Ca2ZnNSb [P21/m], +0.5% biaxial strain in the (100) plane; SCAN0; calculated band gap 1.72 eV